{"formula": "In-Zn-O in the amorphous phase (In:Zn at. ratio 1:2)", "case": "Zn atom (bonded to 4 O; 3.01 Å from the defect) at interstitial H (charge -1; as a hydroxyl; nearest metals Zn at 2.2 Å, Zn at 2.2 Å, Zn at 2.6 Å, In at 2.7 Å and In at 2.9 Å)", "xc": "HSE06 on r2SCAN geometries", "remark": "such values missed their lab check; a learned potential made the glass; it may ionize in a larger cell; metals trap two of the electrons, and in HSE06 such forms are almost never as stable as charge +1", "⁶⁷Zn NMR quadrupolar coupling parameter C_Q [MHz]": -13.4}